Calculated properties

| crystal | symmetry | case | method | ΔEf [eV] |
|---|---|---|---|---|
| Mg2 S1 Te1 | I-42d, tetragonal | neutral tellurium-on-sulfur antisite defect, 32-atom cell, from the pure elements | SG4 | 1.29 |
| Ir1 O4 Ru1 | Cmmm, orthorhombic | neutral oxygen monovacancy (next to 2 Ir and 1 Ru), 24-atom cell, from the pure elements | MACE-MPA-0 (machine-learned potential) | 3.77 |